HSE06+D3(BJ) run on trigonal HfTiVTe6 (P3m1), -0.8% biaxial strain parallel to (0001) finished: total magnetic moment per atom = 0.14 Bohr magnetons per atom
HSE run on triclinic TiVMn2S8 (P-1), P-1 ordering, 33% unlike pairs finished: total magnetic moment per atom = 0.58 Bohr magnetons per atom
PBEsol+U run on triclinic CuMnO2 (P-1), uniaxial strain ∥ [100]: -1% finished: total magnetic moment per atom = 0.00 Bohr magnetons per atom
LAK run on orthorhombic CoAl2TeO8 (Cmmm) finished: total magnetic moment per atom = 0.08 Bohr magnetons per atom
GGA-PBEsol run on monoclinic Co3RuAg6Cu6 (Pm), uniaxial strain ∥ [100]: +0.5% finished: total magnetic moment per atom = 0.33 Bohr magnetons per atom
HSE run on monoclinic CrTi2NbN4 (Cm), collinear up-up-down state finished: total magnetic moment per atom = 0.11 Bohr magnetons per atom
GGA-PBEsol run on Ti3Cu4 (I4/mmm) finished: total magnetic moment per atom = 0.05 Bohr magnetons per atom
WC run on FeSO4 (C2/c) finished: total magnetic moment per atom = 0.67 Bohr magnetons per atom
DSH run on tetragonal KNaMnH6 (P4_2/mmc) finished: total magnetic moment per atom = 0.33 Bohr magnetons per atom
PBEsol+SOC run on tetragonal NpGe3 (P4/mmm) finished: total magnetic moment per atom = 0.00 Bohr magnetons per atom
TM run on cubic Ni7Cd (Fm-3m), in the unit cell of Ni7Zn (remark: doubtful) finished: total magnetic moment per atom = 0.40 Bohr magnetons per atom
GGA-PBEsol run on cubic HfFe4Co (F-43m) finished: total magnetic moment per atom = 1.41 Bohr magnetons per atom
r²SCAN run on hexagonal NpBr3 (P6_3/m), +2.4% equibiaxial strain in (0001), other strain components zero finished: total magnetic moment per atom = 1.00 Bohr magnetons per atom
GGA-PBEsol run on hexagonal ErAgIn (P-62m) finished: total magnetic moment per atom = 0.86 Bohr magnetons per atom
r2SCAN+rVV10 run on hexagonal VTe2 (P6_3mc) finished: total magnetic moment per atom = 0.45 Bohr magnetons per atom
GGA-PBEsol run on hexagonal IrCo6Pt (P-6m2) finished: total magnetic moment per atom = 1.32 Bohr magnetons per atom